Simulation summary

| formula | space group | theory | single-crystal elastic constant C11 [GPa] | single-crystal elastic constant C12 [GPa] | single-crystal elastic constant C13 [GPa] | single-crystal elastic constant C33 [GPa] | single-crystal elastic constant C44 [GPa] |
|---|---|---|---|---|---|---|---|
| Ir7Ge3Si | P-6m2 | MACE-MPA-0 (machine-learned potential) | 315.1 | 325.5 | 216.8 | 270.9 | -41.08 |